gas-phase dissociation GeMe2I2 → GeMeI2 + CH3 by ωB97M-V//ωB97X-D3(BJ) (remark: not checked against measurements) → energy required to break the bond at T = 0 K 3.19 eV
SnF(NH2) → Sn(NH2) + F (gas phase) by PBE0-D3(BJ)//ωB97X-D3(BJ) (remark: not checked against measurements) → energy required to break the bond at T = 0 K 5.10 eV
the gas-phase dissociation TiHF → TiF + H by CCSD(T)//ωB97X-D3(BJ) (remark: not checked against measurements) → energy required to break the bond at T = 0 K 2.89 eV
TeHCl → TeH + Cl (gas phase) by B2GP-PLYP-D3(BJ)//ωB97X-D3(BJ) (remark: not checked against measurements) → energy required to break the bond at T = 0 K 2.40 eV
PtCl2(CO) → PtCl(CO) + Cl (gas phase) by ωB97M-V//ωB97X-D3(BJ) (remark: not checked against measurements) → energy required to break the bond at T = 0 K 2.39 eV
gas-phase dissociation Sn(iPr)(NMe2) → Sn(NMe2) + iPr by r2SCAN-D4//ωB97X-D3(BJ) (remark: not checked against measurements) → energy required to break the bond at T = 0 K 1.81 eV
the gas-phase dissociation Ru(CO)4(NMe3) → Ru(CO)4 + NMe3 by ωB97M-V//ωB97X-D3(BJ) (remark: not checked against measurements) → energy required to break the bond at T = 0 K 1.05 eV
gas-phase dissociation Co(CO)(NO)(NCMe) → Co(CO)(NCMe) + NO, NCMe: acetonitrile by ωB97M-V//ωB97X-D3(BJ) (remark: not checked against measurements; the double hybrid and the other functionals disagree; spin-contaminated) → energy required to break the bond at T = 0 K 1.48 eV